Simulation summary

## BaPdSn2 (No. 166)
DFT-r2SCAN results
plasma frequency: 3.99 eV
rms Fermi velocity: 7.04 ×10⁵ m/s
resistivity times mean free path: 22.7 ×10⁻¹⁶ Ω m²
lowest plasma frequency: 2.80 eV
highest plasma frequency: 4.46 eV
resistivity times mean free path along best axis: 18.5 ×10⁻¹⁶ Ω m²

## Hf3TiP4 (No. 156)
DFT-r2SCAN results
plasma frequency: 2.99 eV
rms Fermi velocity: 4.36 ×10⁵ m/s
resistivity times mean free path: 26.4 ×10⁻¹⁶ Ω m²
lowest plasma frequency: 2.12 eV
highest plasma frequency: 3.34 eV
resistivity times mean free path along best axis: 21.8 ×10⁻¹⁶ Ω m²

## BaRh2In5 (No. 71)
DFT-r2SCAN results
plasma frequency: 4.26 eV
rms Fermi velocity: 5.83 ×10⁵ m/s
resistivity times mean free path: 16.3 ×10⁻¹⁶ Ω m²
lowest plasma frequency: 3.60 eV
highest plasma frequency: 5.00 eV
resistivity times mean free path along best axis: 12.3 ×10⁻¹⁶ Ω m²

## TaRu2Zn (P4/mmm)
DFT-r2SCAN results
plasma frequency: 4.78 eV
rms Fermi velocity: 4.73 ×10⁵ m/s
resistivity times mean free path: 11.3 ×10⁻¹⁶ Ω m²
lowest plasma frequency: 4.23 eV
highest plasma frequency: 5.74 eV
resistivity times mean free path along best axis: 8.95 ×10⁻¹⁶ Ω m²

## ScCo2Sn (No. 194)
DFT-r2SCAN results
plasma frequency: 2.12 eV
rms Fermi velocity: 2.34 ×10⁵ m/s
resistivity times mean free path: 28.6 ×10⁻¹⁶ Ω m²
lowest plasma frequency: 1.91 eV
highest plasma frequency: 2.50 eV
resistivity times mean free path along best axis: 19.4 ×10⁻¹⁶ Ω m²

## La3RuIn3Ge2 (P-62m)
DFT-r2SCAN results
plasma frequency: 2.22 eV
rms Fermi velocity: 3.17 ×10⁵ m/s
resistivity times mean free path: 33.5 ×10⁻¹⁶ Ω m²
lowest plasma frequency: 2.10 eV
highest plasma frequency: 2.45 eV
resistivity times mean free path along best axis: 24.7 ×10⁻¹⁶ Ω m²

## Ti5MoMn4 (No. 123)
DFT-r2SCAN results
plasma frequency: 3.56 eV
rms Fermi velocity: 2.50 ×10⁵ m/s
resistivity times mean free path: 10.6 ×10⁻¹⁶ Ω m²
lowest plasma frequency: 0.98 eV
highest plasma frequency: 4.31 eV
resistivity times mean free path along best axis: 7.28 ×10⁻¹⁶ Ω m²

## Zr6NiTe2 (No. 189)
DFT-r2SCAN results
plasma frequency: 2.84 eV
rms Fermi velocity: 3.68 ×10⁵ m/s
resistivity times mean free path: 23.4 ×10⁻¹⁶ Ω m²
lowest plasma frequency: 1.00 eV
highest plasma frequency: 4.70 eV
resistivity times mean free path along best axis: 8.57 ×10⁻¹⁶ Ω m²

## Tl4MgU3Te8 (No. 166)
r2SCAN+rVV10 results
plasma frequency: 1.29 eV
rms Fermi velocity: 3.37 ×10⁵ m/s
resistivity times mean free path: 101 ×10⁻¹⁶ Ω m²
lowest plasma frequency: 0.30 eV
highest plasma frequency: 1.57 eV
resistivity times mean free path along best axis: 69.1 ×10⁻¹⁶ Ω m²

## Ag3Cd4 (No. 71)
DFT-r2SCAN results
plasma frequency: 8.71 eV
rms Fermi velocity: 15.2 ×10⁵ m/s
resistivity times mean free path: 10.0 ×10⁻¹⁶ Ω m²
lowest plasma frequency: 8.50 eV
highest plasma frequency: 8.87 eV
resistivity times mean free path along best axis: 9.76 ×10⁻¹⁶ Ω m²

## HfZrCu2Ge4 (No. 99)
DFT-r2SCAN results
plasma frequency: 4.60 eV
rms Fermi velocity: 5.89 ×10⁵ m/s
resistivity times mean free path: 14.6 ×10⁻¹⁶ Ω m²
lowest plasma frequency: 3.65 eV
highest plasma frequency: 5.01 eV
resistivity times mean free path along best axis: 12.6 ×10⁻¹⁶ Ω m²

## V2RuIr5 (No. 38)
DFT-r2SCAN results
plasma frequency: 4.52 eV
rms Fermi velocity: 4.79 ×10⁵ m/s
resistivity times mean free path: 12.5 ×10⁻¹⁶ Ω m²
lowest plasma frequency: 4.39 eV
highest plasma frequency: 4.68 eV
resistivity times mean free path along best axis: 12.3 ×10⁻¹⁶ Ω m²

## Ba5Ni (No. 8)
DFT-r2SCAN results
plasma frequency: 0.67 eV
rms Fermi velocity: 1.83 ×10⁵ m/s
resistivity times mean free path: 218 ×10⁻¹⁶ Ω m²
lowest plasma frequency: 0.59 eV
highest plasma frequency: 0.73 eV
resistivity times mean free path along best axis: 193 ×10⁻¹⁶ Ω m²

## La2PtP2 (No. 194)
DFT-r2SCAN results
plasma frequency: 2.01 eV
rms Fermi velocity: 4.06 ×10⁵ m/s
resistivity times mean free path: 51.7 ×10⁻¹⁶ Ω m²
lowest plasma frequency: 1.51 eV
highest plasma frequency: 2.21 eV
resistivity times mean free path along best axis: 43.4 ×10⁻¹⁶ Ω m²

## Pb2Sn3Se6 (No. 12)
r2SCAN+rVV10 results
plasma frequency: 0.91 eV
rms Fermi velocity: 2.50 ×10⁵ m/s
resistivity times mean free path: 158 ×10⁻¹⁶ Ω m²
lowest plasma frequency: 0.81 eV
highest plasma frequency: 0.95 eV
resistivity times mean free path along best axis: 141 ×10⁻¹⁶ Ω m²

## W3Mo5 (No. 38)
DFT-r2SCAN results
plasma frequency: 6.93 eV
rms Fermi velocity: 7.87 ×10⁵ m/s
resistivity times mean free path: 9.02 ×10⁻¹⁶ Ω m²
lowest plasma frequency: 6.92 eV
highest plasma frequency: 6.93 eV
resistivity times mean free path along best axis: 9.01 ×10⁻¹⁶ Ω m²